Calculated properties

When Si5C3Ge2 [R3m] (+2.25% shear strain between [0001] and [1-100]) is calculated with PW91, the near-Fermi-level density of states (DOS, window half-width ≈ 0.2 eV) is 0.227 states/eV per atom.
We ran MACE-MPA-0 (machine-learned potential) on Sr2ZrTiO6 [Amm2] (remark: without LO-TO splitting) and found that its maximum zone-center phonon frequency (no LO-TO splitting) is 770 1/cm.